Computed values

With ωB97X-D3(BJ), we obtain for Ti(CH3)Cl3 + CH3OH → Ti(CH3O)(CH3)Cl2 + HCl (gas-phase protonolysis) a Ti–Cl interatomic distance for the bond that reacts in the first reactant of 2.17 Å, a MBO of the reacting Ti–Cl bond in reactant 1 of 1.15, a Hirshfeld charge of Ti in the first reactant of 0.45 e, a H–O bond length (reacting bond, second reactant) of 0.96 Å and a MBO of the reacting H–O bond in reactant 2 of 0.98.